Calculations on B4MoNbTa2 (100) [Amm2] (TaB-terminated, with MoB beneath) with DFT-r2SCAN yield a WF of 4.0 eV.

With DFT-r2SCAN, we obtain for Ag2ScSn2Y (0001) [P3m1] (terminated by half a layer of Y, with Sn beneath) a WF of 2.6 eV.

Calculations on Cu4NiS7Si2 (-111) [P1] (S-terminated, with Ni beneath) with DFT-r2SCAN yield a WF of 5.8 eV.

Calculations on ordered Sc1.5Al0.5N (10-11) [P63/mmc] (terminated by Al (out of ScAlN), with Sc, ScN (out of ScAlN), Sc, N, AlN (out of ScAlN) and Sc beneath) with DFT-r2SCAN yield a WF of 3.1 eV.

With DFT-r2SCAN, we obtain for MnP-type PRu (001) (P-terminated, with Ru beneath) a WF of 5.2 eV.

With DFT-r2SCAN, we obtain for O4RhSr2 (001) [I4/mmm] (O-terminated, with Sr beneath) a WF of 3.2 eV.

Calculations on Ga3La2Ru2 (001) [P-1] (Ga-terminated, with La beneath) with DFT-r2SCAN yield a WF of 3.9 eV.

Calculations on In2Se4Sn (001) [C2/m] (terminated by half a layer of SnSe2, with In beneath) with r2SCAN+rVV10 yield a WF of 5.0 eV.

With DFT-r2SCAN, we obtain for Magnéli phase O9V5 (010) [P-1] (O-terminated, with 2 O beneath) a WF of 4.9 eV.

Calculations on B4La2Rh5 (010) [Fmmm] (terminated by 2 B, with 4 Rh beneath) with DFT-r2SCAN yield a WF of 5.3 eV.

Calculations on Al2Hf6Pt (0001) [P-62m] (Hf3Pt-terminated, with Hf3Al2 beneath) with DFT-r2SCAN yield a WF of 3.6 eV.

Calculations on the (112) surface of La2MgZn4Ga3 [P-4m2] (ending in ZnGa over La2MgZn2Ga) with DFT-r2SCAN yield a WF of 3.8 eV.

Calculations on the (100) surface of Ba3Bi4O12 [Im-3m] (ending in Ba3O4 over 4 O) with DFT-r2SCAN yield a WF of 3.6 eV.

With DFT-r2SCAN, we obtain for quadruple perovskite Cu3O12PrRu4 (100) (PrCu3O4-terminated, with 2 O beneath) a WF of 3.6 eV.

Calculations on TaVW (001) [Imma] (Ta-terminated, with 2 W beneath) with DFT-r2SCAN yield a WF of 4.3 eV.

With DFT-r2SCAN, we obtain for AlRh4TiZn2 (101) [P4/mmm] (terminated by half a layer of Rh, with 2 Zn beneath) a WF of 4.6 eV.

With DFT-r2SCAN, we obtain for the (001) surface of LaRu2GeP [I4mm] (ending in Ge over 2 Ru) a WF of 4.8 eV.

Calculations on the (20-1) surface of Sc4Te5Se [C2/m] (ending in half a plane of Te over 2 Sc) with r2SCAN+rVV10 yield a WF of 5.3 eV.

With DFT-r2SCAN, we obtain for CoP2 (100) [P21/c] (P-terminated, with Co beneath) a WF of 5.2 eV.

Calculations on As2SrZr (0001) [R-3m] (terminated by half a layer of Sr, with As beneath) with r2SCAN+rVV10 yield a WF of 2.0 eV.

With DFT-r2SCAN, we obtain for CoFeIn2La6 (101) [I4mm] (La3In-terminated, with Fe beneath) a WF of 2.9 eV.

Calculations on In2LaPd (010) [Cmcm] (La-terminated, with 2 In beneath) with DFT-r2SCAN yield a WF of 3.0 eV.

Calculations on AgAu3Zn2 (010) [Cmmm] (AgAu-terminated, with Zn beneath) with DFT-r2SCAN yield a WF of 4.8 eV.

Calculations on the (010) surface of Co2As [Amm2] (ending in Co over As) with DFT-r2SCAN yield a WF of 4.8 eV.

With DFT-r2SCAN, we obtain for the (001) surface of NbMo7 [P4/mmm] (ending in 2 Mo over 2 Mo and 2 Mo) a WF of 3.8 eV.

Calculations on AgIn5La (001) [P4/mmm] (LaIn-terminated, with 2 In beneath) with DFT-r2SCAN yield a WF of 2.7 eV.

With DFT-r2SCAN, we obtain for ThCr2Si2-type Pd2Sb2Sr (001) [I4/mmm] (Sb-terminated, with 2 Pd beneath) a WF of 4.6 eV.

With DFT-r2SCAN, we obtain for MgYZn (0001) [P-62m] (Y3Zn-terminated, with Mg3Zn2 beneath) a WF of 3.1 eV.

With DFT-r2SCAN, we obtain for the (110) surface of Ta5Mn [P4/mmm] (ending in Ta5Mn over Ta5Mn) a WF of 4.7 eV.

Calculations on the (001) surface of Nb2O2F3 [C2/c] (ending in F over O) with DFT-r2SCAN yield a WF of 3.9 eV.

With DFT-r2SCAN, we obtain for O12ReTm6 (0001) [R-3] (terminated by 3 O, with 3 O and 3 Tm beneath) a WF of 3.9 eV.

Calculations on Co2Ni (001) [Cmcm] (Co2Ni-terminated, with Co2Ni beneath) with DFT-r2SCAN yield a WF of 5.0 eV.